{"formula": "otherwise H-covered Si(110)", "case": "reaction SiH3Cl(g) → SiH2Cl* + H* (dissociative adsorption) at two top atoms that surface each other across a trough (bare Si and bare Si), 1.25 nm² cell", "xc": "r2SCAN+rVV10", "remark": "this method missed its lab check on barriers", "activation energy with respect to the adsorbed reactant [eV]": 0.16, "apparent activation energy (TS relative to the separated reactants) [eV]": -0.08, "barrier for the reverse reaction [eV]": 2.34, "overall barrier height, largest energy difference between any state and a later, higher one [eV]": 0.16}
{"formula": "a-SiO2 with 1.4 free OH/nm²", "case": "ligand transfer O* + PCl3 → O-PCl2* + Cl*, which hands Cl to a top Si atom (originally bonded to 4 O), simulation cell with a 1.45 nm² cross-section parallel to the surface", "xc": "RPBE//r2SCAN+rVV10", "remark": "not checked against measurements; one patch of a glass that a learned potential made; the site is in a strained three-membered ring; the surface is metastable, as it has a lower form", "reaction barrier with respect to the adsorbed reactant [eV]": 1.69, "energy of the transition state relative to the isolated reactants [eV]": 2.03, "reverse activation barrier, E_a,rev [eV]": 2.33, "maximum energy climb along the reaction path, from any state to a later one [eV]": 2.03}
{"formula": "clean Si(001)-2×1, with one As atom just under the site", "case": "reaction SiH2Cl2(g) → SiHCl2* + H* (dissociative adsorption) at the two atoms of one dimer (bare Si and bare Si), 2.36 nm² cell", "xc": "RPBE//r2SCAN+rVV10", "remark": "r2SCAN+rVV10 missed its lab check on barriers", "activation energy with respect to the adsorbed reactant [eV]": 0.34, "apparent activation energy (TS relative to the separated reactants) [eV]": 0.50, "barrier for the reverse reaction [eV]": 1.90, "overall barrier height, largest energy difference between any state and a later, higher one [eV]": 0.50}
{"formula": "amorphous Si3N4 slab bearing 4.3 NH2 and 4.3 NH per square nanometer of surface", "case": "etch step (*N)2(*NH)Si(NH2) + HF(g) + HF(g) → (*N)(*NH)SiF(NH2) + *NH + HF(g) (HF breaking the Si-N back bond (to *N), with a second HF as the proton's relay), Si center with Si-N distances of 1.71, 1.71, 1.81 and 1.85 Å before reaction, 1.81 Å bond cleaved, 1.16 nm² simulation cell", "xc": "RPBE//r2SCAN+rVV10", "remark": "r2SCAN+rVV10 missed its lab check on barriers; a higher saddle may lie on the way; a lower adsorbed state, with the proton already passed, may exist; a proton is already shared or passed in the adsorbed state; its edge-sharing tetrahedra may be unusually reactive; one patch of a glass that a learned potential made; one site of one small amorphous model; the surface is metastable, as it has a lower form", "reaction barrier measured from the adsorbed initial state [eV]": 1.54}
{"formula": "H-terminated GaN(0001)-(2×2) with N adatoms", "case": "reaction Al(CH3)3(g) + H* → Al(CH3)2* + CH4(g) (exchange with a surface group; the molecule's C atom bonds to the surface group's H atom, and the rest of the molecule stays on the surface) at a surface N adatom, cell cross-section 1.05 nm² parallel to the surface", "xc": "HSE06-D3(BJ)//r2SCAN+rVV10", "remark": "not checked against measurements; a lower path may exist", "activation energy with respect to the adsorbed reactant [eV]": 1.00, "apparent activation energy (TS relative to the separated reactants) [eV]": -0.19, "reverse barrier from the adsorbed products [eV]": 1.46, "energetic span δE, max(E_j − E_i) with state j after state i, desorption included [eV]": 1.00}
{"formula": "otherwise H-terminated Ge(110)", "case": "reaction Si2H6(g) → SiH3* + SiH3* (dissociative adsorption) at two bonded surface atoms (bare Ge and bare Ge), cell cross-section 1.36 nm² parallel to the surface", "xc": "RPBE//r2SCAN+rVV10", "remark": "r2SCAN+rVV10 missed its lab check on barriers", "activation energy with respect to the adsorbed reactant [eV]": 0.99, "apparent activation energy (TS relative to the separated reactants) [eV]": 1.23, "barrier for the reverse reaction [eV]": 2.01, "overall barrier height, largest energy difference between any state and a later, higher one [eV]": 1.23}
{"formula": "otherwise H-covered Si(110)", "case": "reaction Si2H5* → SiH* + SiH4(g) (elimination from an adsorbed fragment; the group's SiH3 leaves with one of its own H atoms) at two bonded surface atoms (Ge-Si2H5 and Ge-H), 1.25 nm² cell", "xc": "rev-vdW-DF2//r2SCAN+rVV10", "remark": "not checked against measurements; no saddle was found", "E_a [eV]": 1.81}
{"formula": "bare (111) face of copper", "case": "reaction AlCl3 → AlCl2* + Cl*, cell footprint 0.88 nm²", "xc": "optB88-vdW//r2SCAN+rVV10", "remark": "r2SCAN+rVV10 missed its lab check on barriers", "energy barrier with respect to the adsorbed state [eV]": 0.24, "apparent barrier (transition state vs. separated reactants) [eV]": -1.03}
{"formula": "amorphous WO3 with 4.1 OH per nm² (a model of tungsten's native oxide)", "case": "reaction C2H5O* → C2H4O + H* at a full inhibitor layer of ethanol (bound by EtOH + OH* → C2H5O* + H2O; 3.4 per nm²), 1.46 nm² cell", "xc": "optB88-vdW//r2SCAN+rVV10", "remark": "r2SCAN+rVV10 missed its lab check on layers' densities and losses; may be too low, as electrons probably enter the slab's coarsely sampled conduction band; one patch of a glass that a learned potential made", "E_a [eV]": 2.18, "reaction energy to the adsorbed products [eV]": 2.17, "E_rxn, separated final state [eV]": 3.00, "desorption energy of the gaseous by-product [eV]": 0.82}
{"formula": "bare (100) face of TiN", "case": "reaction iPrOH → C3H7O* + H* (by C-H scission, with the H going to the surface's N; iPrOH = isopropanol), cell footprint 1.16 nm²", "xc": "RPBE//r2SCAN+rVV10", "remark": "r2SCAN+rVV10 missed its lab check on barriers; its electronic state is in doubt", "energy barrier with respect to the adsorbed state [eV]": 1.56, "apparent barrier (transition state vs. separated reactants) [eV]": 1.49}
{"formula": "α-phase Al2O3(0001) surface after hydroxylation, with an areal density of bridging OH of 15.3 nm⁻²", "case": "reaction O-AlMe2* + H2O2 → O-AlMe(OMe)* + H2O (oxidant's insertion; following O-H* + AlMe3 → O-AlMe2* + CH4; the grafted Al is bonded to one O and one OH of the surface), cell cross-section 1.37 nm² parallel to the surface", "xc": "rev-vdW-DF2//r2SCAN+rVV10", "remark": "not checked against measurements", "activation energy with respect to the adsorbed reactant [eV]": 0.20, "apparent activation energy (TS relative to the separated reactants) [eV]": -0.51, "reverse barrier from the adsorbed products [eV]": 4.08, "energetic span δE, max(E_j − E_i) with state j after state i, desorption included [eV]": 0.72}
{"formula": "AlN(0001) with 0.75 ML NH2 and 0.25 ML NH3 on the top-layer Al sites", "case": "etch step *Al + *NH2 + HF(g) + HF(g) → *Al-F + HF(g) + NH3(g) (HF turning NH2 into NH3, with a second HF as the proton's relay), computational cell spanning 1.00 nm² in the surface plane", "xc": "HSE06-D3(BJ)//r2SCAN+rVV10", "remark": "not checked against measurements; a higher saddle may lie on the way; the polar slab has an unscreened field; the saddle covers only a later part of the step", "forward barrier from the starting geometry of the path [eV]": 1.77, "E(TS) − E(separated reactants) [eV]": 0.20}
{"formula": "H-saturated 4H-SiC(0001) with single-bilayer steps", "case": "reaction Cl(g) + H* → HCl(g) (abstraction by a radical) at a surface C atom at a step's edge, cell cross-section 2.62 nm² parallel to the surface", "xc": "rev-vdW-DF2//r2SCAN+rVV10", "remark": "r2SCAN+rVV10 missed its lab check on barriers; a barrierless path may exist; a higher saddle may lie on the way; other bonds change too", "forward barrier from the beginning of the reaction path [eV]": 0.54, "apparent activation energy (TS relative to the separated reactants) [eV]": -0.46, "reverse barrier from an intermediate [eV]": 0.38, "energetic span δE, max(E_j − E_i) with state j after state i, desorption included [eV]": 0.84}
{"formula": "bare Ru(10-10)", "case": "reaction MoO2Cl2 → MoOCl2* + O*, 0.92 nm² cell", "xc": "RPBE//r2SCAN+rVV10", "remark": "r2SCAN+rVV10 missed its lab check on barriers; a higher saddle may lie on the way; its electronic state is in doubt; r2SCAN+rVV10's magnetism here may be an artefact", "energy barrier with respect to the adsorbed state [eV]": 0.55, "apparent barrier (transition state vs. separated reactants) [eV]": -1.78}
{"formula": "am-HfO2 with 6.7 F per nm² of surface", "case": "ligand transfer F* + AlH(CH3)2 → H* + AlF(CH3)2, which hands H to a top Hf atom (originally bonded to 5 F and 1 O), simulation cell with a 1.19 nm² cross-section parallel to the surface", "xc": "RPBE//r2SCAN+rVV10", "remark": "r2SCAN+rVV10 missed its lab check on barriers; a higher saddle may lie on the way; a lower path may exist; one patch of a glass that a learned potential made; the barrier may be largely the molecule's release from another site; the surface is metastable, as it has a lower form", "reaction barrier with respect to the adsorbed reactant [eV]": 1.74, "energy of the transition state relative to the isolated reactants [eV]": 0.71, "reverse barrier from the adsorbed products [eV]": 1.15, "highest overall barrier between any state and a later state, with the desorption step counted [eV]": 1.74}
{"formula": "clean silicon (001) 2×1 surface under an equibiaxial in-plane strain of +1.5%", "case": "reaction Al (adatom) + Si (top layer) → Al (top layer) + Si (adatom) (an adatom's exchange into the top layer), cell cross-section 2.44 nm² parallel to the surface", "xc": "HSE06-D3(BJ)//r2SCAN+rVV10", "remark": "not checked against measurements; a bare dimer is flat rather than buckled in some state; a higher saddle may lie on the way; its electronic state is in doubt; on this stretched face a flat dimer may be lower", "E_a [eV]": 1.04, "barrier for the reverse reaction [eV]": 0.77}
{"formula": "GaF3(01-12) at its fivefold site", "case": "ligand transfer F* + AlCl(CH3)2 → Cl* + AlF(CH3)2, which hands Cl to a top Ga atom (originally bonded to 5 F), 2.01 nm² cell", "xc": "r2SCAN+rVV10", "remark": "this method missed its lab check on barriers; no saddle was found; the ligand ends on another atom", "reaction barrier with respect to the adsorbed reactant [eV]": 1.90}
{"formula": "bare (110) face of molybdenum", "case": "reaction Mo(CO)6 → Mo(CO)5* + CO* at a full inhibitor layer of butylphosphonic acid (bound by BuPO3H2 → PC4H10O3* + ½ H2; 5.9 per nm²), cell footprint 1.54 nm²", "xc": "rev-vdW-DF2//r2SCAN+rVV10", "remark": "not checked against measurements; a surface atom is drawn up, over an unknown barrier; from a constrained structure, not a true saddle; its electronic state is in doubt; the inhibitors move aside, over an unknown barrier", "energy barrier with respect to the adsorbed state [eV]": 7.75}